First-principles data

hafnium diboride (P6/mmm), vacancy-mediated Al diffusion, Hf sublattice, paired with V_Hf, rich limits at the elemental references or the onset of spontaneous vacancy formation, other compounds not considered; PBEsol on r2SCAN geometries (remark: the same calculation in r2SCAN missed its lab check; may not be converged with the cell's size; an upper bound; a lower path may be missing; diffusion in real samples may be far faster); Q with thermal equilibrium vacancies (Hf-rich limit) 10.69 eV; Q with thermal equilibrium vacancies (B-rich limit) 7.46 eV
tin-doped cubic BN (space group F-43m), 3.12% B-site substitution, 2.7×10²¹ cm⁻³, neutral dopants in a periodic supercell, undoped r2SCAN lattice parameters, without SOC; TASK on r2SCAN geometries (remark: not checked against measurements); E_F − E_C (undoped host with the same number of electrons in jellium) 0.790 eV
gallium nitride, Cd–vacancy complex (Cd(Ga)–V(Ga)), spin state with total moment 2 μB for defect charge -2 and 1 μB for defect charge -3; HSE06 (remark: the pair isn't bound at some charges); (3−/2−) CTL above the VBM 2.11 eV; (3−/2−) CTL below the CBM 1.10 eV
amorphous Ga-Zn oxide (Ga:Zn = 2:1), O atom (bonded to 3 Ga; 2.76 Å from the defect) at an O vacancy holding one H (charge -1; as H on metal; the missing O was bonded to 2 Ga and 1 Zn; nearest metals Ga at 1.4 Å, Zn at 1.8 Å, Ga at 2.2 Å, Ga at 3.1 Å and Ga at 3.2 Å); HSE06 on r2SCAN geometries (remark: such values missed their lab check; a learned potential made the glass; metals trap two of the electrons); ¹⁷O QCC (C_Q) 6.33 MHz
silicon carbide (P6_3mc), Cl_C at the Si-core 90° Shockley partial in the basal plane, 4H polytype, Burgers vector 1/3⟨1-100⟩, line along ⟨11-20⟩, glide plane (0001), core structure: glide set, with the single-period reconstruction, one defect per 12.3 Å of line; r2SCAN; d_NN(Cl) at the dislocation core, q = +1 2.15 angstrom; Löwdin Q(Cl), core site, charge state +1 0.12 e; separation between the most favourable binding site and the centre of the dislocation core in charge state +1 1.9 angstrom; ΔV/V (Voronoi) of its most favorable site in the clean core (q = +1) 0.5 %
P diffusion in bulk fcc Ir; RPBE (remark: the same calculation in r2SCAN missed its lab check); ΔE_sub of P relative to the most stable P state there 0.00 eV; energy of the P–vacancy complex on Ir sites above the most stable P configuration there 0.66 eV
the gas-phase reaction HfCp2Cl2 + Si(OSiH3)3 → HfCp2Cl + SiCl(OSiH3)3, second reactant: a molecular model of an E′ centre, which is a threefold Si with an unpaired electron; surface modeled: silica; PW6B95-D3(BJ)//ωB97X-D3(BJ) (remark: not checked against measurements; strong spin-orbit coupling is left out); ΔH_rxn at 298 K -39.4 kJ mol⁻¹
Ru2Al3 (I4/mmm), Ti substitutional on Ru; r2SCAN (remark: not checked against measurements); heat of solution of titanium (references: bulk Ti and bulk Ru) 0.99 eV
In-Ga-O in the amorphous phase (In:Ga at. ratio 1:2), O atom (bonded to 1 In and 2 Ga; 2.97 Å from the defect) at an O vacancy (charge 0; the missing O was bonded to 2 In and 1 Ga; nearest metals In at 1.6 Å, Ga at 1.8 Å, In at 2.7 Å, Ga at 3.0 Å and Ga at 3.3 Å); r2SCAN (remark: such values missed their lab check; a learned potential made the glass); ¹⁷O QCC (C_Q) 5.77 MHz; quadrupolar asymmetry 0.12
[Ce(C2H6O7P2)(H2O)6]⁺(aq), capped square antiprismatic, doublet, ligand bound by 1 alcohol OH and 2 phosphoryl O, protonated at coordinated alcohol O and phosphoryl O ×2; ligand, in any protonation state: 1-hydroxyethane-1,1-diphosphonate; B3LYP-D4/C-PCM with 12 explicit outer waters; mean cerium–phosphoryl oxygen bond length 2.495 angstrom; ⟨r(Ce–OH_alcohol)⟩ 2.747 angstrom; mean cerium–oxygen distance for inner-sphere water ligands 2.632 angstrom; count of donated hydrogen bonds to outer-sphere water 14; number of HOH···solute hydrogen bonds from the outer waters 10
amorphous phase of In-Ga-Zn-O with 3:2:1 cation stoichiometry, Zn atom (bonded to 4 O; 3.90 Å from the defect) at an O vacancy holding one H (charge -1; as H on metal; the missing O was bonded to 1 In, 1 Ga and 1 Zn; nearest metals Zn at 1.9 Å, Ga at 1.9 Å, In at 2.2 Å, Ga at 3.2 Å and In at 3.7 Å); r2SCAN (remark: such values missed their lab check; a learned potential made the glass; metals trap two of the electrons, and in HSE06 such forms are almost never as stable as charge +1); C_Q(⁶⁷Zn) 19.9 MHz; quadrupolar asymmetry 0.44
dissociative ionization of gaseous LaCl2(NiPr2) into LaCl(NiPr2) + Cl⁺ + 2 e⁻ by electron impact; ωB97M-V//ωB97X-D3(BJ) (remark: not checked against measurements); thermochemical threshold at 0 K 18.45 eV